Simulation summary

When a (110)-oriented surface of Sc$_5$Co$_4$Cu (P4/mmm) (6.5 Å thin film) is calculated with DFT (r2SCAN), the surface energy σ is 1.84 J m⁻².